First-principles data

crystal; space group; system; method; E_g (r2SCAN+U starting point of G0W0) [eV]
indium vanadium oxide In₃VO₆; R3̄; start: r²SCAN+U; DFT (r2SCAN+U); 0.29